First-principles data

We ran PET-OMat-S (machine-learned potential) on a bismuth-on-yttrium substitution (Bi$_\text{Y}$) (site 2 of 2) in monoclinic Y$_{2}$ZnO$_{4}$ (yttrium zinc oxide) [C2/m] (1 out of 8) and found that its substitution energy is 6.29 eV. When the (001) surface of Sc6Ru5Sn [Immm] (13.5 Å film) is calculated with hybrid DFT (HSE06) (remark: doubtful: it includes the strain energy of another functional's geometry), the surface energy is 2.35 J/m².